First-principles data

When Hf2SnS2Se4 [P3m1] is calculated with rVV10, the volume is 25.1 Å³/atom.
When TaHfS3Se [P3m1, #156] (on the lattice of VHfS3Se) is calculated with hybrid DFT (HSE06), the theoretical band gap is 0.00 eV.
When CsSrH$_{2}$F [P4/mmm] is calculated with hybrid DFT (HSE06), the lowest optical phonon at the zone centre (negative if imaginary) is 40.73 cm⁻¹.
We ran DFT (r2SCAN) on V$_{2}$CGe [C2/m] and found that its energy of formation is -0.47 eV/atom.
We ran MACE-MPA-0 (machine-learned potential) on Mg$_{4}$Cd$_{2}$TeSe$_{5}$ [P1] (-2% strain applied along the [001] axis) and found that its volume is 29.0 Å³/atom.
We ran DFT-PBEsol on Li$_{2}$TeBr$_{4}$I$_{2}$ [I4/m] (remark: without LO-TO splitting) and found that its top optical phonon is 230 cm-1.
When MgScAg$_{2}$ [Fm$\bar{3}$m] is calculated with SevenNet-l3i5 (machine-learned potential), the volume is 19.5 Å³/atom.
We ran MACE-MPA-0 (machine-learned potential) on MgInAlO4 [R3m] (remark: without LO-TO splitting) and found that its top optical phonon is 670 cm-1.
We ran RPA@r2SCAN on CuNO3 [R-3c] and found that its energy of formation is -0.18 eV/atom.
We ran r2SCAN+D4 on Ba4PoTe3 [Pm-3m] (remark: without LO-TO splitting) and found that its top optical phonon is 100 cm-1.
When CuNiH$_{3}$ [Pm$\bar{3}$m] is calculated with hybrid DFT (HSE06), the bulk modulus is 131 GPa.
When CaAuCuSi2 [I-4m2] is calculated with DFT-PBEsol, the energy of formation is -0.50 eV/atom.
We ran r2SCAN+D3(BJ) on NaLi$_{3}$H$_{4}$Se$_{4}$ [C2] and found that its mean electronic relative permittivity is 3.147 and its long-wavelength refractive index (mean over directions) is 1.774.
When InPS$_{3}$Se [P1] (-3% strain applied along the [001] axis) is calculated with DFT (r2SCAN) (remark: without LO-TO splitting), the top optical phonon is 546 cm-1.
When Sc$_{3}$ZnAl$_{2}$ [P4/mmm] ((110) plane strained biaxially by +3%) is calculated with DFT-PBEsol, the volume is 19.4 Å³/atom.
We ran DFT (r2SCAN) on Rb$_{2}$AgBi [Cmcm] and found that its volume is 39.8 Å³/atom.
When LaMgPtGe$_{2}$ [I$\bar{4}$m2] (constrained to the SrMgPtGe$_{2}$ lattice) is calculated with SOGGA11, the density of states within about 0.2 eV of the Fermi level is 0.295 states/eV per atom.
When CaCu$_{2}$P$_{2}$ [P$\bar{3}$m1] is calculated with DFT (r2SCAN), the density is 4.396 g/cm³, the mean distance to the nearest neighbour is 2.434 Å, the lattice constant a is 3.850 Å and the mean distance from the Cu site to its 4 nearest neighbours is 2.322 Å.
When Ti$_{2}$Ru$_{3}$Sb$_{2}$ [R3m] is calculated with hybrid DFT (HSE06), the theoretical smallest direct gap is 1.441 eV.
We ran DFT-PBEsol on HfPtGa$_{2}$ [Cmcm] and found that its transverse speed of sound in a polycrystal is 2.158 km/s and its elastic Debye temperature is 284.1 K.
We ran rigid-ion Morse (force field) on Ba2TiSnO6 [Fm-3m] (remark: doubtful: the cell and its end members may not have kept one structure) and found that its energy of mixing from BaSnO3 and BaTiO3 in the Pm-3m structure is -4.993 meV/atom.
When perovskite YRuO$_{3}$ ((010) plane strained biaxially by +2.4%) is calculated with MACE-MPA-0 (machine-learned potential), the energy relative to the unstrained cell is 12.32 meV/atom and the mean in-plane stress, positive in tension is 6.906 GPa.
We ran DFT (r2SCAN) on Rb2LaYO4 [P2/m] and found that its mean electron mass is 0.64 m_e.
When Sr$_{2}$ZnO$_{2}$Br$_{2}$ [C2/m] ((100) plane strained biaxially by -0.5%) is calculated with DFT (r2SCAN), the lattice constant a is 11.52 Å, the lattice constant b is 3.996 Å, the lattice constant c is 7.824 Å, the density is 4.699 g/cm³, the mean distance to the nearest neighbour is 2.360 Å and the shortest distance from O to its first shell of neighbours is 1.792 Å.